With r2SCAN, we obtain for a La₂NSeF(110) slab (C2/m) (11.4 Å slab) an electron affinity χ of 2.3 eV.
Calculations on a two-dimensional structure of Ga₂Te₅ (Cmc2₁) (1-layer-thick film) with rev-vdW-DF2 yield an electron affinity χ of 4.2 eV.
Calculations on a ZnHg₂SeTe₂(010) slab (Cm) (6.6 Å slab) with PBEsol+D3 yield an electron affinity χ of 3.8 eV.
With HSE06, we obtain for a two-dimensional structure of PtSn₂ZrSe₈ (C2) (2 ML) an electron affinity χ of 4.9 eV.